| crystal | system | method | remark | O K-edge absorption threshold (taken at a cross-section of 0.25 Mb) [eV] | center of gravity of the O K-edge absorption from 528 to 548 eV [eV] | photon energy of the 1st of 3 absorption maxima at the oxygen K edge [eV] | O K-edge absorption peak energy (2nd of 3 peaks) [eV] | position of the 3rd of 3 oxygen K-edge X-ray absorption peaks [eV] |
|---|---|---|---|---|---|---|---|---|
| amorphous InGaZnO4 (cooled at 3 K/ps) | O atom (neighbours Ga at 1.86 Å (which has 5 O), Zn at 1.88 Å (5 O), In at 2.10 Å (6 O), Zn at 2.15 Å (5 O)), defect-free, quenched sample 3, 1 eV broadening, energy scale calibrated to ZnO's measured peak | r2SCAN with a full core hole | such values missed their lab check; a learned potential made the glass | 532.24 | 539.42 | 534.4 | 539.1 | 541.2 |
| amorphous In-Ga-Zn-O (In:Ga:Zn = 5:1:6) | O atom (of a hydroxyl; neighbours Zn at 2.01 Å (which has 4 O), In at 2.17 Å (5 O), Zn at 2.32 Å (5 O); H at 0.990 Å; 0.99 Å from the defect) at interstitial H (charge +1; as a hydroxyl; nearest metals Zn at 2.4 Å, Zn at 2.4 Å, In at 2.5 Å, Zn at 2.8 Å and In at 2.9 Å), 1 eV broadening, energy scale calibrated to ZnO's measured peak | LAK with a full core hole on r2SCAN geometries | such values missed their lab check; a learned potential made the glass | 533.20 | 539.40 | 537.4 | 539.6 | 545.2 |